Compound; Symmetry; System; Theory; Remark; Result
RbAlF4; P4/mbm, #127; n-type carriers; HSE06+SOC; -; "thermoelectric power (TEP) at 600 K with doping of 1e+18 per cubic centimetre -492 μV K⁻¹; thermoelectric power (TEP) at 600 K with doping of 1e+19 per cubic centimetre -297 μV K⁻¹; thermoelectric power (TEP) at 600 K with doping of 1e+20 per cubic centimetre -123 μV K⁻¹"
KCrO3Cl; P21/c, #14; n-type carriers; HSE06+SOC; The electrons are so heavy that they may hop rather than move in bands, which the calculation assumes; "thermoelectric power (TEP) at 600 K with doping of 1e+18 per cubic centimetre -820 μV K⁻¹; thermoelectric power (TEP) at 600 K with doping of 1e+19 per cubic centimetre -622 μV K⁻¹; thermoelectric power (TEP) at 600 K with doping of 1e+20 per cubic centimetre -424 μV K⁻¹; thermoelectric power (TEP) at 600 K with doping of 1e+21 per cubic centimetre -228 μV K⁻¹"